Simulation summary

DFT (PBEsol) predicts that the Ta-Pt compound Ta8Pt (#139) has an elastic stiffness constant C33 of 304.3 GPa, an elastic stiffness constant C44 of 85.52 GPa, a ν (Hill average) of 0.335, a longitudinal sound velocity vl (polycrystalline) of 4.350 km s⁻¹, a vt (polycrystal) of 2.166 km s⁻¹ and a θD^el of 279.9 K.
DFT (r2SCAN) gives gold aluminum indium oxide (Au2AlInO4) (#166) an elastic stiffness constant C33 of 439.4 GPa, an elastic stiffness constant C44 of 23.67 GPa, a ν (Hill average) of 0.365, a longitudinal sound velocity vl (polycrystalline) of 4.825 km s⁻¹, a vt (polycrystal) of 2.223 km s⁻¹ and a θD^el of 318.3 K.